Computed values

compound, case, functional, remark, result
gas-phase reaction SiHFI2⁻ → SiFI2 + H⁻, -, ωB97M-V//ωB97X-D3(BJ), not checked against measurements, dissociation energy at 0 K 4.12 eV
Ni at the symmetric [1-210] tilt grain boundary with (10-12) boundary plane in hcp Ru, "most stable site, one solute atom per 0.69 nm²", r2SCAN, -, "shortest Ni-Ru distance from the solute 2.51 angstrom; q_Bader of the Ni solute -0.02 e; atomic magnetic moment of the Ni solute, Hirshfeld partitioning 0.00 Bohr magnetons; V_Voronoi of the Ni solute 12.5 Å3"
single Cu adatom on 2 ML pseudomorphic Ni/Cu(100), -, transition-state theory on PBEsol, "not checked against measurements; the added element's arrangement is assumed; the prefactor is assumed, and may be tenfold off", exchange frequency per pathway with a surface atom at 25 °C 1.5e-05 s⁻¹; exchange frequency per pathway with a surface atom at 100 °C 0.046 s⁻¹; exchange frequency per pathway with a surface atom at 250 °C 450 s⁻¹; exchange frequency per pathway with a surface atom at 400 °C 72000 s⁻¹
layered hexagonal (held flat) AlN with O on 6.25% of anion sites and compensating vacancies on 2.08% of cation sites, "stress-free, Al47N45O3 cell", r²SCAN+rVV10, -, effective coordination number of aluminum 4.7; average bond distance of Al to its bonded neighbors 1.939 angstrom; effective coordination number of nitrogen 4.7; average bond distance of N to its bonded neighbors 1.942 angstrom; effective coordination number of oxygen 3.5; average bond distance of O to its bonded neighbors 1.896 angstrom